Calculated properties

[HSEsol] TiW3 in Pm-3n, No. 223: theoretical Eg = 0.0 eV
[HSE06+BSE] Mg3CdO4 in R-3m, on the lattice of Mg3ZnO4: Eb (lowest direct exciton) = 0.767 eV, refractive index at 589 nm including excitonic effects = 1.885
[HSE06] BiTaO5 in C2/c, No. 15: theoretical Eg = 2.7 eV
[PBEsol] PtLaAs in P-6m2, No. 187: Debye temperature from elastic constants = 244.6 K
[PBEsol] Al6MoZr in P4/mmm, No. 123: electronic density of states near the Fermi level (within about 0.2 eV) = 0.422 states/eV per atom
[r²SCAN] TaLiO2 in P63/mmc, No. 194: cell volume per atom = 9 Å^3/atom
[HSE06+BSE] HgB2C8N8 in P-3m1, No. 164, +3% equibiaxial strain in (0001), other strain components zero: Eb (lowest direct exciton) = 2.214 eV, photon energy of the first optically allowed exciton resonance = 5.474 eV, refractive index at 589 nm including excitonic effects = 1.613
[PBEsol] Li2Cu3Ni3 in Fmmm: bulk modulus B = 133 GPa
[N12] SrCu2Ge in R-3m (remark: without LO-TO splitting): ω_max(Γ) = 224 cm-1
[PET-OMat-S (machine-learned potential)] Sc2AsSe in P63/mmc: isotropic shear modulus μ (Hill approximation) = 50.54 GPa, Young's modulus (Voigt–Reuss–Hill average) = 125.1 GPa, elastic tensor component C11 = 133.1 GPa, elastic tensor component C12 = 46.02 GPa, elastic tensor component C13 = 52.62 GPa, elastic tensor component C33 = 146.6 GPa
[r²SCAN] BiAuPt6 in Fm-3m, No. 225: lowest zone-center optical phonon frequency (negative if imaginary) = 50.32 cm-1
[GW (G₀W₀@HSE06)] SO3 in P21/c, No. 14: theoretical Eg = 9.7 eV